First-principles data

gas-phase EI fragmentation BFBr2 + e⁻ → [BFBr]⁺ + Br + 2e⁻ by PBE0-D3(BJ)//ωB97X-D3(BJ) (remark: not checked against measurements) → thermochemical threshold at 0 K 12.07 eV
an isolated pair of neutral Sn and Ir atoms, lowest electronic state found, relative to the separate atoms by scalar-relativistic MP2 (remark: not checked against measurements; lacks spin-orbit coupling, which matters here) → pair potential V(r) at r = 1.8 Å 4.285 eV, pair potential V(r) at r = 2 Å -1.461 eV, pair potential V(r) at r = 2.2 Å -3.577 eV
InGaZnO4 quenched into the amorphous state at 270 K ps⁻¹, O atom (bonded to 1 Ga and 2 Zn; 3.32 Å from the defect) at interstitial H (charge -1; as H on metal; nearest metals Zn at 1.6 Å, Zn at 1.8 Å, In at 2.7 Å, Zn at 3.2 Å and Zn at 3.6 Å) by DFT-r2SCAN (remark: such values missed their lab check; a learned potential made the glass; the structure isn't a minimum in HSE06; usually not the lowest form at this charge) → nuclear quadrupole coupling constant C_Q of ¹⁷O 4.98 MHz, electric-field-gradient (EFG) asymmetry η 0.77
amorphous Al2O3/bixbyite In2O3(001) heterostructure containing a near-interface Mg_In center with extra H, in the bixbyite In2O3 region, d = 3.8 Å from interface 1 by DFT-HSE06 (remark: one site in one model; shallow levels aren't counted; the passivant doesn't stay bonded at the defect) → thermodynamically stable charge state q at EF = Ev of bixbyite In2O3 2 e, ground-state defect charge q for εF at the conduction-band minimum of In2O3 (bixbyite) 0.00 e
gaseous MoCl4(OH), name: tetrachloro(hydroxo)molybdenum by ωB97M-V//ωB97X-D3(BJ) (remark: not checked against measurements; far from the other functionals) → vertical ionisation energy (VIE) 9.53 eV
acetylacetone (enol) adsorbed on Si0.5Ge0.5(100), with OH on each dimer's Si and H on its Ge, on alternate sides of the row, coverage 0.82 per nm², reacted: 1 of its O on 1 Si, 1 of its C on 1 Ge, inserted into a surface bond, and in the surface 1 Ge-Si bond opened by RPBE-D3//r²SCAN+rVV10 (remark: not checked against measurements; one random arrangement of the alloy; other products may be lower) → adsorption energy with surface reaction, referenced to the gas-phase molecule (exothermic negative) -0.58 eV
single Pt atom on unsupported graphene with one V_C point defect by HSE06+rVV10 on r²SCAN+rVV10 geometries (remark: not checked against measurements; leaving the opening costs more) → Eb for penetration through the sheet, from the landing site 3.33 eV
ligand-exchange pathway from TaBr5 + AlCl3 to TaBr4Cl + AlBrCl2 in the gas phase by collision-limit rate theory on PW6B95-D3(BJ)//ωB97X-D3(BJ) (remark: not checked against measurements; no saddle was found, and the real rate may be far lower) → log10 of an upper bound on the high-pressure-limit rate coefficient in cm³ molecule⁻¹ s⁻¹ at 100 °C -9.7, log10 of an upper bound on the high-pressure-limit rate coefficient in cm³ molecule⁻¹ s⁻¹ at 200 °C -9.7, log10 of an upper bound on the high-pressure-limit rate coefficient in cm³ molecule⁻¹ s⁻¹ at 300 °C -9.6, log10 of an upper bound on the high-pressure-limit rate coefficient in cm³ molecule⁻¹ s⁻¹ at 400 °C -9.6
the reaction SiN(C(CH3)(NCH3))(CH3)* → Me-amd* + Si* on Si-terminated MnP-type RhSi(011) (axes b < a < c), Me-amd: N,N'-dimethylacetamidinate by r²SCAN+rVV10//rev-vdW-DF2 (remark: the same calculation in rev-vdW-DF2 missed its lab check) → forward barrier Ea,fwd, referenced to the adsorbed reactant 1.01 eV
the reaction SiH2Br* → SiH2* + Br* on Si-terminated C49-TiSi2(021) (axes a < c < b) by harmonic transition-state theory on rev-vdW-DF2 (remark: this method missed its lab check on barriers) → log10 kf(200 °C) in s⁻¹ 6.7, log10 kf(300 °C) in s⁻¹ 7.8, log10 kf(400 °C) in s⁻¹ 8.5, log10 of the site-normalized backward rate constant in s⁻¹ at unit coverages, 300 °C 4.2
Al3Sc (scandium trialuminide) [Pm-3m], Rh diffusing by the vacancy mechanism, replacing aluminum, with an aluminum-site vacancy as its partner by DFT-r2SCAN (remark: not checked against measurements; activation energies built on it missed their lab check) → 3D migration barrier 1.63 eV, peak energy of the highest impurity–vacancy exchange step, measured from the most strongly bound impurity–vacancy pair 1.63 eV
Heusler LiAg2In by RPBE (remark: not checked against measurements) → product of bulk resistivity and electron mean free path, ρ₀λ, for constant mean free path 10.1 ×10⁻¹⁶ Ω m²
the gas-phase reaction Mn(MeCp)(CO)3 + NH3 → Mn(NH2)(CO)3 + MeCpH by r²SCAN-D4//PBE0-D3(BJ) (remark: not checked against measurements; the saddle lies below the separated products; the barrier from the reactants' complex may be much higher) → HTS − ΣH(separated reactants) at 298 K, one step 207.5 kJ/mol
reaction cyclo[CH2CH2CH2CH2CHCH]* → cyclo[CH2CH2CH2CHCHCH]* + H* on Al-terminated γ-TiAl(110) by rev-vdW-DF2 (remark: not checked against measurements) → reaction energy with each species adsorbed separately -0.16 eV
wurtzite aluminum nitride [P63mc], interstitial Ru atom (Ru_i), under the most favourable growth conditions for the dopant, Δμ_Ru = 0 eV relative to the elemental phase by r²SCAN with HSE06 band edges (remark: a lower state may be missing; an unsure finite-size correction; not checked against measurements) → charge-state +4 formation energy (EF at the VB maximum) 2.08 eV, charge-state +3 formation energy (EF at the VB maximum) 1.56 eV, charge-state +2 formation energy (EF at the VB maximum) 2.27 eV, defect formation energy at mid-gap 7.87 eV
Nb [Im-3m], free-standing 0.83 nm diameter [110] nanowire, 14 atoms per repeat by RPBE on rescaled r²SCAN geometries (remark: functionals differ widely on its moments) → maximum atomic magnetic moment 0.16 μB, minimum local magnetic moment (negative if antiparallel to the largest) -0.04 μB, net magnetic moment per 14-atom cell (sum of atomic moments) 0.70 μB
BaRu2P2 [I4/mmm], relaxed using the r2SCAN functional by PBEsol + Boltzmann transport with a constant mean free path (remark: not checked against measurements) → [ρ(B) − ρ(0)]/ρ(0) (orbital, B ⊥ J, mean of three axes, Bλ = 100 T nm) 0.38 %, [ρ(B) − ρ(0)]/ρ(0) (orbital, B ⊥ J, mean of three axes, Bλ = 1000 T nm) 21 %, relative resistivity change from orbital motion in a longitudinal magnetic field, averaged over three axes at Bℓ = 100 T nm 0.13 %, relative resistivity change from orbital motion in a longitudinal magnetic field, averaged over three axes at Bℓ = 1000 T nm 5.1 %
ZnSe (zinc selenide) [F-43m], (110) antiphase boundary, translated parallel to the fault from the ideal position, 2×10²⁰ valence-band holes per cm³ by HSE06 on r²SCAN geometries (remark: not checked against measurements; the cell has little or no gap) → fault energy per unit area 1903 mJ/m²
clean (111) surface of copper, reaction [Cl]* + Ru(EtCp)2 → EtCp* + [Cl]Ru(EtCp) (Ru(EtCp)2 = bis(ethylcyclopentadienyl)ruthenium) at a full inhibitor layer of trichloro(propyl)silane (bound by Si(nPr)Cl3 → SiC3H7Cl2* + Cl*; 2.0 per nm²), 1.48 nm² supercell by r²SCAN+rVV10 (remark: not checked against measurements) → overall reaction energy, separated reactants to separated products 2.79 eV
Ir3 cluster on Ir(111), before reaction with the surface by r²SCAN+rVV10 (remark: this method missed its lab check) → energy of the heaped or upright form less the flat-lying form 1.42 eV
S substituting for Co at the coincidence interface of Si-terminated CoSi2(111) with Si-terminated 3C-SiC(111), energetically preferred site, 1.10 nm² of interface per solute atom, 9:13 surface cells matched at 13.9°, mismatch strain of 1.5% and 1.5% taken up by SiC by DFT-r2SCAN (remark: an idealized interface, with no sites tried inside the SiC) → d_min(S-Si) at the S solute 2.33 Å, Bader charge on the S solute atom -1.40 e, Voronoi volume of the S solute 15.0 Å^3
H2/W(110), clean surface, molecularly adsorbed at 0.88 per nm² by vdW-DF2 (remark: the same calculation in r2SCAN+rVV10 missed its lab check; partly dissociated, with a bond stretched by over 18%; at best metastable, as a reacted form is lower in r2SCAN+rVV10) → adsorption energy (negative if bound) -0.11 eV
bare m-WO3(001) surface, ligand transfer O* + SOCl2 → O-SOCl* + Cl*, which hands Cl to a top W atom (originally bonded to 5 O), 1.08 nm² surface cell by rev-vdW-DF2//r²SCAN+rVV10 (remark: not checked against measurements; other bonds change too) → ΔE_rxn (separated reactants → product) -0.43 eV
pristine molybdenum (110) substrate, surface Mo atom (bonded to 10 Mo, and to C of the adsorbate; level with the adsorbate-free surface's top heavy atom; one of 3 alike) beside the adsorbed product of the step SiMe3* → SiMe2* + Me* (earlier: SiMe3(NMe2) dissociates at its bond to NMe2), surface coverage 0.89 nm⁻² by PBEsol ΔSCF on r²SCAN+rVV10 geometries (remark: its lab check passed, but had no case like this; the product may have lower forms) → Mo 3d5/2 core-electron binding energy (CEBE) from EF on a scale anchored to one measured line 227.74 eV, Mo 3d5/2 chemical shift referenced to the substrate's own Mo 3d5/2 line -0.15 eV